With LAK on r²SCAN geometries, we obtain for an In atom (bonded to 5 O; 3.44 Å from the defect) at interstitial H (charge -1; as H on metal; nearest metals Ga at 1.6 Å, Zn at 1.7 Å, In at 3.3 Å, Ga at 3.4 Å and In at 3.4 Å) in InGaZnO4 (amorphous, low density, 5.24 g/cm³) (remark: such values missed their lab check, which had only other elements; a learned potential made the glass; usually not the lowest form at this charge) a quadrupole coupling C_Q of ¹¹⁵In of -283 MHz.

With r²SCAN, we obtain for an In atom (bonded to 4 O at 2.03 to 2.09 Å) in a-InGaZnO (In:Ga:Zn = 1:1:2) (defect-free, quenched sample 4) (remark: such values missed their lab check, which had only other elements; a learned potential made the glass) a quadrupole coupling C_Q of ¹¹⁵In of 123 MHz and a field-gradient asymmetry η of 0.45.

With HSE06 on r²SCAN geometries, we obtain for an In atom (bonded to 5 O; 3.46 Å from the defect) at an O vacancy holding one H (charge +1; as H on metal; the missing O was bonded to 3 In and 1 Zn; nearest metals Zn at 2.0 Å, In at 2.2 Å, In at 2.2 Å, In at 2.7 Å and Zn at 3.3 Å) in amorphous ternary oxide containing indium and zinc in a mole ratio of 1 to 1 (remark: such values missed their lab check, which had only other elements; a learned potential made the glass) a quadrupole coupling C_Q of ¹¹⁵In of 242 MHz.

Calculations on an In atom (bonded to 5 O; to 6 O without the defect; 3.42 Å from the defect) at interstitial H (charge +1; as a hydroxyl; nearest metals In at 2.6 Å, In at 2.6 Å, In at 2.7 Å, Ga at 2.8 Å and Ga at 2.9 Å) in a-InGaZnO (In:Ga:Zn = 3:1:2) with r²SCAN (remark: such values missed their lab check, which had only other elements; a learned potential made the glass) yield a quadrupole coupling C_Q of ¹¹⁵In of 220 MHz and a field-gradient asymmetry η of 0.48.

With LAK on r²SCAN geometries, we obtain for an In atom (bonded to 5 O and 1 H; to 5 O without the defect; 2.23 Å from the defect) at interstitial H (charge -1; as H on metal; nearest metals In at 1.8 Å, In at 2.2 Å, In at 2.8 Å, In at 3.4 Å and In at 3.5 Å) in In2O3 (amorphous) (remark: such values missed their lab check, which had only other elements; a learned potential made the glass; usually not the lowest form at this charge; the sign means little, as η is near 1) a quadrupole coupling C_Q of ¹¹⁵In of -162 MHz.

Calculations on an In atom (bonded to 6 O at 2.11 to 2.26 Å) in a-InGaZnO (In:Ga:Zn = 4:2:3) (defect-free, quenched sample 2) with r²SCAN with semicore states (remark: such values missed their lab check, which had only other elements; a learned potential made the glass) yield a quadrupole coupling C_Q of ¹¹⁵In of -170 MHz.

With LAK on r²SCAN geometries, we obtain for an In atom (bonded to 4 O; 3.57 Å from the defect) at an O vacancy holding one H (charge +1; as H on metal; the missing O was bonded to 3 In; nearest metals In at 2.0 Å, In at 2.1 Å, In at 2.8 Å, In at 3.3 Å and In at 3.7 Å) in amorphous ternary oxide containing indium and zinc in a mole ratio of 2 to 1 (remark: such values missed their lab check, which had only other elements; a learned potential made the glass) a quadrupole coupling C_Q of ¹¹⁵In of -274 MHz.

Calculations on an In atom (bonded to 6 O; 3.44 Å from the defect) at an O vacancy holding one H (charge +1; as H on metal; the missing O was bonded to 3 In; nearest metals In at 2.1 Å, In at 2.2 Å, In at 2.3 Å, In at 3.5 Å and In at 3.8 Å) in amorphous In-Ga-Zn oxide (In:Ga:Zn = 10:1:1) with HSE06 on r²SCAN geometries (remark: such values missed their lab check, which had only other elements; a learned potential made the glass) yield a quadrupole coupling C_Q of ¹¹⁵In of -72 MHz.

With HSE06 on r²SCAN geometries, we obtain for an In atom (bonded to 5 O and 1 H; to 6 O without the defect; 1.98 Å from the defect) at an O vacancy holding one H (charge -1; as H on metal; the missing O was bonded to 2 In, 1 Ga and 1 Zn; nearest metals Ga at 2.0 Å, In at 2.2 Å, In at 2.2 Å, Zn at 2.3 Å and In at 3.4 Å) in a-InGaZnO (In:Ga:Zn = 5:1:3) (remark: such values missed their lab check, which had only other elements; a learned potential made the glass; it may ionize in a larger cell; metals trap two of the electrons, and in HSE06 such forms are almost never as stable as charge +1) a quadrupole coupling C_Q of ¹¹⁵In of 224 MHz.

With HSE06 on r²SCAN geometries, we obtain for an In atom (bonded to 6 O at 2.13 to 2.32 Å) in amorphous ternary oxide containing indium and zinc in a mole ratio of 1 to 3 (defect-free, quenched sample 3) (remark: such values missed their lab check, which had only other elements; a learned potential made the glass) a quadrupole coupling C_Q of ¹¹⁵In of -173 MHz.

With r²SCAN, we obtain for an In atom (bonded to 5 O; to 6 O without the defect; 2.45 Å from the defect) at an O vacancy (charge +2; the missing O was bonded to 2 In and 1 Zn; nearest metals Zn at 2.1 Å, In at 2.4 Å, In at 2.4 Å, Zn at 3.0 Å and In at 3.3 Å) in a-InGaZnO (In:Ga:Zn = 5:1:6) (remark: such values missed their lab check, which had only other elements; a learned potential made the glass; includes a lasting rearrangement of the glass) a quadrupole coupling C_Q of ¹¹⁵In of 131 MHz and a field-gradient asymmetry η of 0.40.

Calculations on an In atom (bonded to 5 O; 3.80 Å from the defect) at an O vacancy holding one H (charge +1; as H on metal; the missing O was bonded to 1 In and 3 Ga; nearest metals Ga at 1.8 Å, In at 2.0 Å, Ga at 2.5 Å, Ga at 2.7 Å and Ga at 3.0 Å) in amorphous ternary oxide containing indium and gallium in a mole ratio of 1 to 1 with r²SCAN (remark: such values missed their lab check, which had only other elements; a learned potential made the glass) yield a quadrupole coupling C_Q of ¹¹⁵In of -300 MHz and a field-gradient asymmetry η of 0.49.

With LAK on r²SCAN geometries, we obtain for an In atom (bonded to 6 O; 3.69 Å from the defect) at an O vacancy holding one H (charge -1; as H on metal; the missing O was bonded to 2 In and 2 Zn; nearest metals Zn at 1.9 Å, Zn at 2.0 Å, In at 2.2 Å, In at 2.4 Å and Zn at 3.3 Å) in amorphous ternary oxide containing indium and zinc in a mole ratio of 1 to 2 (remark: such values missed their lab check, which had only other elements; a learned potential made the glass; it may ionize in a larger cell; metals trap two of the electrons, and in HSE06 such forms are almost never as stable as charge +1) a quadrupole coupling C_Q of ¹¹⁵In of 249 MHz.

With LAK on r²SCAN geometries, we obtain for an In atom (bonded to 5 O; 2.57 Å from the defect) at an O vacancy (charge +2; the missing O was bonded to 4 In; nearest metals In at 2.3 Å, In at 2.3 Å, In at 2.5 Å, In at 2.6 Å and Ga at 3.7 Å) in a-InGaZnO (In:Ga:Zn = 4:1:1) (remark: such values missed their lab check, which had only other elements; a learned potential made the glass) a quadrupole coupling C_Q of ¹¹⁵In of 271 MHz.

Calculations on an In atom (with a share of the trapped electrons; neighbours O at 2.14, 2.16 and 2.22 Å; nearest metal In at 2.72 Å; 3.39 Å from the defect) at interstitial H (charge -1; as a hydroxyl; nearest metals Zn at 2.5 Å, Zn at 2.6 Å, Ga at 2.7 Å, In at 2.8 Å and Ga at 3.0 Å) in a-InGaZnO (In:Ga:Zn = 2:1:1) with LAK on r²SCAN geometries (remark: such values missed their lab check, which had only other elements; a learned potential made the glass; the structure isn't a minimum in HSE06; metals trap two of the electrons, and in HSE06 such forms are almost never as stable as charge +1; includes a lasting rearrangement of the glass) yield a quadrupole coupling C_Q of ¹¹⁵In of -325 MHz and a field-gradient asymmetry η of 0.53.

With LAK on r²SCAN geometries, we obtain for an In atom (with a share of the trapped electrons; neighbours O at 2.15, 2.17, 2.20 and 2.34 Å; nearest metal In at 2.85 Å; 2.62 Å from the defect) at interstitial H (charge -1; as a hydroxyl; nearest metals Ga at 2.4 Å, In at 2.6 Å, In at 2.6 Å, In at 2.6 Å and In at 2.9 Å) in amorphous In-Ga-Zn oxide (In:Ga:Zn = 2:2:1) (remark: such values missed their lab check, which had only other elements; a learned potential made the glass; it may ionize in a larger cell; metals trap two of the electrons, and in HSE06 such forms are almost never as stable as charge +1) a quadrupole coupling C_Q of ¹¹⁵In of 147 MHz and a field-gradient asymmetry η of 0.24.